DFT (r2SCAN) gives intermetallic CaMgGa4 in P6/mmm a density of states within about 0.2 eV of the Fermi level of 0.376 states/eV per atom.